Computed values

compound; space group; system; method; remark; result
Y3Ga9Al2 (011) surface; Immm; terminated by a half-occupied layer of Ga over Ga and Y; r²SCAN; -; surface energy γ 0.8 J/m²
β-Ga2O3; -; S_O-In_Ga; PBE0; In_Ga–S_O(+4) may not be converged; E(4+/2+) - E_VBM 1.50 eV
β-Si3N4; -; P_Si-C_Si; HSE; "C_Si–P_Si(-5) can rearrange into a lower defect; C_Si–P_Si(-5) has rearranged away from the named sites; the host may rearrange around C_Si–P_Si(-5); C_Si–P_Si(-5) may not be converged; some electrons of C_Si–P_Si(-5) may be the host's own"; "metastable E(4−/5−) - E_VBM 4.58 eV; metastable E_CBM - E(4−/5−) 1.20 eV"
SrZn2As2; P-3m1; Zn_As center, in the growth environment that most promotes this defect; r2SCAN with HSE06 band edges; -; E_f(q = -3, EF = E_VBM) 5.19 eV
Sr3MoO6 (21-34) surface; R-3; terminated by Sr over SrO6, Sr and 2 Mo; r²SCAN; -; "filled surface-state position with respect to the VB maximum 0.94 eV; isotropic surface stress f (tensile positive) 0.0 N/m"
L12 TiPd3 (111) surface; Pm-3m; terminated by TiPd3 over TiPd3; r²SCAN; -; surface energy γ 1.7 J/m²
FeNb3S6 (10-11) surface; P6_322; terminated by S over Nb, S, S, Nb, S and Fe; r²SCAN; -; work function 4.5 eV
CaBr2·6H2O; P321; N_O center, 3e site (0.3, 0, 0); r2SCAN+rVV10 with HSE06 band edges; -; "E(1+/0) - E_VBM 1.34 eV; E_CBM - E(1+/0) 4.03 eV; E(0/1−) - E_VBM 1.57 eV; E_CBM - E(0/1−) 3.80 eV"
La6Co2Pd; P-31m; -; r2SCAN+rVV10; -; "single-layer thickness (outermost atoms, center to center) 2.86 Å; strain ε of the layer when freed from the bulk 2.5 %; interlayer d-spacing of the bulk 6.69 Å; minimum interlayer atom–atom distance 4.17 Å"
alpha-Al2O3; R-3c; O vacancy; HSE; further charges may be stable; "zero-phonon line (ZPL) for hole capture at q = 0 4.06 eV; reorganization energy for hole capture by the q = 0 defect 1.61 eV; average phonon energy for hole capture in charge state 0 72 meV; Huang–Rhys factor (lower bound) for hole capture in the 0 charge state 22.3; classical nonradiative hole-trapping barrier (defect charge 0 before capture) 0.93 eV; photoluminescence peak energy for radiative recombination of a valence-band hole with the defect in charge state 0 2.45 eV"
CdGaPS (11-20) surface; R3m; terminated by CdGaPS over CdGaPS; r²SCAN; -; computed Eg,surf 1.68 eV
Sr2AuAl; R3m; -; r2SCAN+rVV10; -; E_f -0.5 eV/atom